Computed values

1. HCO adsorbed on the Ir(111) surface precovered with 5.8 × 10^14 CH/cm², 1.03 nm² surface supercell: rev-vdW-DF2 shortest C–Ir bond length between adsorbate and surface 2.13 angstrom, shortest O–Ir bond length between adsorbate and surface 2.11 angstrom, intramolecular C–H bond length of the adsorbed species 1.10 angstrom, intramolecular C–O bond length of the adsorbed species 1.31 angstrom